formula, space group, case, functional, remark, result
ordered Mg0.625Zn0.375, "C2/m, No. 12", "substitutional Sn impurity at the Zn site (Sn_Zn) (next to 8 Mg and 4 Zn), substitution level 1/12", DFT-HSE06, -, density of states within about 0.4 eV of the Fermi level 0.311 states/eV per atom
Sc2CuGa2, "P4/mbm, No. 127", "neutral Sc vacancy defect (Vac_Sc), 30-atom host supercell", DFT-HSE06, -, density of states within about 0.4 eV of the Fermi level 0.535 states/eV per atom
NbRu5NiAl5, "I-4m2, No. 119", -, MS0, -, density of states within about 0.4 eV of the Fermi level 0.407 states/eV per atom
TiNbCo6, "Fm-3m, No. 225", "substitutional vanadium impurity at the Ti site, substitution level 1/4", DFT-r2SCAN, -, density of states within about 0.4 eV of the Fermi level 0.929 states/eV per atom
Sc2Ni6B, "Fm-3m, No. 225", "substitutional C impurity at the B site (C_B), substitution level 1/4", DFT-PBEsol, "doubtful: the average over energy may be far from the value at the Fermi level itself, and can even change the other way", density of states within about 0.4 eV of the Fermi level 0.478 states/eV per atom
Mn3SnC, "Pm-3m, No. 221", "substitutional B impurity at the C site (B_C), substitution level 1/7", DFT-r2SCAN, -, density of states within about 0.4 eV of the Fermi level 0.593 states/eV per atom; spin polarisation near the Fermi level -26.84 %; net spin moment of the cell 73.6 μB; largest spin moment on one atom 3.393 μB
Sc4AgCu2Ga, R-3m, -, WC, -, density of states within about 0.4 eV of the Fermi level 0.844 states/eV per atom
Zr2TaWC4, "P2/m, No. 10", "substitutional Mo impurity at the Ta site (Mo_Ta), substitution level 1/4", DFT-HSE06, -, density of states within about 0.4 eV of the Fermi level 0.249 states/eV per atom
TiTaIr2, "P4/mmm, No. 123", "substitutional Nb impurity at the Ta site (Nb_Ta), substitution level 1/8", rMS-RPBEl, -, density of states within about 0.4 eV of the Fermi level 0.517 states/eV per atom
LaPtSn2, "P21/m, No. 11", "substitutional K impurity at the La site (K_La) (15-fold site), substitution level 1/8", vdW-DF-cx, -, density of states within about 0.4 eV of the Fermi level 0.386 states/eV per atom
Eu2PBr, "R-3m, No. 166", -, DFT-PBEsol, -, density of states within about 0.4 eV of the Fermi level 3.315 states/eV per atom; spin polarisation near the Fermi level 96.45 %; largest spin moment on one atom 6.561 μB
Ta2Ti2Cu3, "P3m1, No. 156", -, DFT-PBEsol, -, density of states within about 0.4 eV of the Fermi level 1.033 states/eV per atom; shear modulus (Hill average) 73.48 GPa; Young's modulus (Hill average) 193.1 GPa; highest zone-centre vibration of the computed cell 340.4 cm⁻¹; energy of mixing from Ta4Cu3 and Ti4Cu3 in the P6/mmm structure -4.496 meV/atom; Poisson's ratio (Hill average) 0.314
ordered PdNiGe1.25Si0.75, "Pm, No. 6", "substitutional Al impurity at the Ni site (Al_Ni) (next to 5 Ge, 3 Ni, 1 Pd and 1 Si), substitution level 1/8", DFT-PBEsol, -, density of states within about 0.4 eV of the Fermi level 0.326 states/eV per atom
hcp Mg, "P63/mmc, No. 194", "substitutional Sn atom (Sn_Mg), substitution level 1/36", DFT (LDA), -, density of states within about 0.4 eV of the Fermi level 0.338 states/eV per atom
ZrNi4In, "F-43m, No. 216", "substitutional Co impurity at the Ni site (Co_Ni), substitution level 1/16", r2SCAN+rVV10, -, density of states within about 0.4 eV of the Fermi level 0.810 states/eV per atom
BaCa2Mg9, "C2/m, No. 12", -, optPBE-vdW, -, density of states within about 0.4 eV of the Fermi level 0.653 states/eV per atom
Nb2VSi2, "P4/mbm, No. 127", "neutral Si vacancy defect (Va_Si), 30-atom host supercell", AM05, -, density of states within about 0.4 eV of the Fermi level 0.676 states/eV per atom
Hf2GeN, "P63/mmc, No. 194", -, DFT-r2SCAN, -, density of states within about 0.4 eV of the Fermi level 0.364 states/eV per atom
HfWCr4, "F-43m, No. 216", "substitutional Ti impurity at the Cr site (Ti_Cr), substitution level 1/16", DFT-PBEsol, -, density of states within about 0.4 eV of the Fermi level 0.923 states/eV per atom
Ta4WC2N3, Cm, "neutral N-on-C antisite (site 2 of 2), 30-atom cell", DFT-PBEsol, -, density of states within about 0.4 eV of the Fermi level 0.278 states/eV per atom
Ba8Sr6Ir, "R-3, No. 148", "substitutional Rb impurity at the Ba site (Rb_Ba) (12-fold site), substitution level 1/16", DFT-PBEsol, -, density of states within about 0.4 eV of the Fermi level 1.254 states/eV per atom
MoCu2Al6, "P-3m1, No. 164", -, SCAN, -, density of states within about 0.4 eV of the Fermi level 0.382 states/eV per atom
L12-ordered Au3Cu, -, "substitutional Mn impurity at the Cu site (Mn_Cu), doped with 25% manganese", PBEsol+SOC, -, "density of states within about 0.4 eV of the Fermi level 0.351 states/eV per atom; net spin moment of the cell 4.626 μB; largest spin moment on one atom 4.074 μB; largest orbital moment on one atom, in size 0.012 μB"
Sr3CaAg4, P4/mmm, "Cd substituting for Ag, 1 in 16", r2SCAN+SOC, -, density of states within about 0.4 eV of the Fermi level 0.685 states/eV per atom
ordered TaPd9In0.5Ga1.5, "I4/mmm, No. 139", -, HSE03, -, density of states within about 0.4 eV of the Fermi level 0.280 states/eV per atom
Pd5InSe, P4/mmm, "Te substituting for Se, 1 in 4", DFT-r2SCAN, -, density of states within about 0.4 eV of the Fermi level 0.399 states/eV per atom
La6Ru6ZnCd2, "Immm, No. 71", -, DFT-r2SCAN, -, density of states within about 0.4 eV of the Fermi level 0.738 states/eV per atom; energy of mixing from La2Ru2Zn and La2Ru2Cd in the Immm structure 3.863 meV/atom
Sc2IrPd3Si4, P-4m2, "neutral Ir vacancy, 40-atom cell", r2SCAN+SOC, -, density of states within about 0.4 eV of the Fermi level 0.420 states/eV per atom
La2Pd5Ge2, "P4/mmm, No. 123", "neutral Ge antisite on the Pd site (Ge_Pd) (14-fold site), 36-atom host supercell", r2SCAN+SOC, -, density of states within about 0.4 eV of the Fermi level 0.399 states/eV per atom
Mo6AgSe8, R-3, "neutral Se vacancy (next to 4 Mo), 30-atom cell", r2SCAN-L, -, density of states within about 0.4 eV of the Fermi level 0.544 states/eV per atom
Nb2FeB2, P4/mbm, "neutral Fe vacancy, 30-atom cell", DFT-HSE06, -, density of states within about 0.4 eV of the Fermi level 0.247 states/eV per atom; spin polarisation near the Fermi level -0.97 %; net spin moment of the cell 11.6 μB; largest spin moment on one atom 2.879 μB
HfB12, "Fm-3m, No. 225", "substitutional C impurity at the B site (C_B), doped with 8.33% carbon", DFT-HSE06, doubtful: this method may have relaxed the cell to another structure than the given one, density of states within about 0.4 eV of the Fermi level 0.070 states/eV per atom